First-principles data

Q: What does r²SCAN give for Al3YO6 (R3, rhombohedral) (+1.5% [0001] uniaxial strain) (remark: without LO-TO splitting)?
A: The highest zone-center phonon frequency is 758 cm⁻¹.